When tetragonal CsMo2F7 [P4/mmm, No. 123] is calculated with r2SCAN, the formation energy per atom is -2.71 eV atom⁻¹.
When orthorhombic LaAsS [Pnma, No. 62] is calculated with r2SCAN, the formation energy per atom is -1.91 eV atom⁻¹.
When rhombohedral LiAuBr2 [R-3m, No. 166] is calculated with r2SCAN+D4, the formation energy per atom is -0.88 eV atom⁻¹.
When hexagonal Cs3MnBr5 [P63/mcm, No. 193] is calculated with r2SCAN+rVV10, the formation energy per atom is -1.73 eV atom⁻¹.
We ran PBE on hP6-tungsten diboride and found that its formation energy per atom is -0.37 eV atom⁻¹.
We ran r2SCAN on monoclinic K4Cu2Fe4O9 [C2, No. 5] and found that its formation energy per atom is -1.55 eV atom⁻¹.
When monoclinic Al2Si4O9F4 [C2, No. 5] is calculated with r2SCAN, the formation energy per atom is -3.26 eV atom⁻¹.
We ran r2SCAN+D4 on monoclinic (C2H6O)2(Cl2) [C2/m, No. 12] and found that its formation energy per atom is -0.31 eV atom⁻¹.
We ran r2SCAN+rVV10 on RbGd(CO3)2 [C2/c] and found that its formation energy per atom is -2.33 eV atom⁻¹.
We ran r2SCAN on VFe2Ru [P4mm] and found that its formation energy per atom is -0.17 eV atom⁻¹.
We ran r2SCAN on monoclinic NaTi2VSe4 [C2/m, No. 12] and found that its formation energy per atom is -1.22 eV atom⁻¹.
When tetragonal Li2MgS2 [P42/mcm, No. 132] is calculated with r2SCAN, the formation energy per atom is -1.46 eV atom⁻¹.
We ran r2SCAN+rVV10 on orthorhombic NaCaC8 [Cmmm, No. 65] and found that its formation energy per atom is 0.02 eV atom⁻¹.
We ran r2SCAN+rVV10 on tetragonal Ac2MgSb4 [I-4m2, No. 119] and found that its formation energy per atom is -0.96 eV atom⁻¹.
We ran PBE on hexagonal Ti3Ru3SiP2 [P-62m, No. 189] and found that its formation energy per atom is -1.00 eV atom⁻¹.
We ran r2SCAN on cubic LiCo6SbN2 [Fm-3m, No. 225] and found that its formation energy per atom is 0.03 eV atom⁻¹.